{"compound": "4H-SiC", "space_group": "P63mc", "system": "interstitial C next to interstitial O, 4H polytype, charge -1, spin 1/2, about Cs symmetry, nucleus: C with 1 C at 1.41 Å, 1 O at 1.42 Å and 2 Si at 1.83 to 1.84 Å, part of the defect, 1.41 Å from the atom with the most spin", "method": "hybrid DFT (HSE06)", "smallest-magnitude principal value of the ¹³C hyperfine tensor [MHz]": 9.83, "middle principal component of the carbon-13 HFC tensor (ordered by magnitude) [MHz]": -17.2, "A(¹³C) principal value (largest in magnitude) [MHz]": -21.2, "core-polarization contribution to the ¹³C isotropic hyperfine coupling constant [MHz]": -8.91}